When Ca2CmTaO6 (Pc) is calculated with r²SCAN, the hole mass (at 18° from the normal to the bc plane) is 21 m_e and the hole mass (across that direction) is 16 m_e.
When C7H9ClN4O (P-1, #2) is calculated with r2SCAN+rVV10, the hole mass (at 2° from [1−10]) is 6.7 m_e, the hole mass (at 34° from [110]) is 16 m_e and the hole mass (at 15° from the normal to the ab plane) is 42 m_e.
We ran r²SCAN on F3OSb (P2_12_12_1, #19) and found that its hole mass (along a) is 7.3 m_e, its hole mass (along c) is 16 m_e and its hole mass (along b) is 21 m_e.
When Li2Fe2TiO5 (P1) is calculated with r2SCAN+U, the hole mass (along [1−10]) is 18 m_e.
We ran r²SCAN on N4Na2TiU (P2/m, #10) and found that its hole mass (at 5° from a) is 0.75 m_e, its hole mass (along b) is 0.91 m_e and its hole mass (at 5° from the normal to the ab plane) is 4.0 m_e.
We ran r2SCAN+rVV10 on CaLa2Se4 (Cmcm, #63) and found that its hole mass (along c) is 0.38 m_e, its hole mass (along a) is 5.0 m_e and its hole mass (along b) is 6.5 m_e.
When AsO4Tl3 (P6_3, #173) is calculated with r²SCAN, the hole mass (in the ab plane) is 2.4 m_e and the hole mass (along c) is 1.2 m_e.
We ran r²SCAN on Gd4N2S2Se (C2/m, #12) and found that its hole mass (at 8° from the normal to the ab plane) is 0.35 m_e, its hole mass (along b) is 1.6 m_e and its hole mass (at 8° from a) is 3.5 m_e.